Task: estimate the PBE0@PBE result for a (11-20)-oriented surface of rhombohedral cesium oxide in R-3m, No. 166 (film 8.5 angstroms in thickness).
Answer: conduction band minimum below the vacuum level 1.0 eV
In the lab, Cs2O (R-3m) shows an electron affinity of 0.6 eV.

Q: What does HSE06@PBE give for a (1 1 0)-oriented surface of cubic aluminum antimonide (film 6.6 angstroms in thickness)?
A: The E_vac − E_VBM is 5.3 eV.
As measured, it has an ionisation energy of 5.22 eV (single crystal, (110) face, 2e+17 carriers per cm³, 300 K, p-type, photoemission threshold).

Task: estimate the PBE result for a (0 1 0)-oriented surface of orthorhombic HfTiNbN3 in Imm2, No. 44 (film 6.5 angstroms in thickness) (remark: doubtful: it includes the strain energy of another functional's geometry).
Answer: E_surf 1.4 J m⁻²

Q: What does PBE give for a (11-20)-oriented surface of rhombohedral Pb2SSe in R-3m, No. 166 (film 6.5 angstroms in thickness)?
A: The E_surf is 0.5 J m⁻².

Q: What does PET-MAD-S 1.6 (machine-learned potential) give for the (010) surface of Ge2Sb2Te5 in Cm (6.0 Å film)?
A: The E_surf is 0.1 J m⁻².

Q: What does PBE give for a (0 0 1)-oriented surface of periclase (magnesium oxide) (film 17.0 angstroms in thickness)?
A: The conduction band minimum below the vacuum level is 1.6 eV.
Experimentally, MgO (rocksalt, Fm-3m) has an electron affinity of 0.85 eV (300 K).

Q: What does PBE give for a (1 0 0)-oriented surface of orthorhombic In2AlNAs2 in Imm2, No. 44 (film 5.8 angstroms in thickness)?
A: The conduction band minimum below the vacuum level is 4.6 eV.

Task: estimate the PBE result for a (10-10)-oriented surface of α-tantalum hemicarbide in P-3m1, No. 164 (film 8.0 angstroms in thickness) (remark: doubtful: it includes the strain energy of another functional's geometry).
Answer: E_surf 3.7 J m⁻²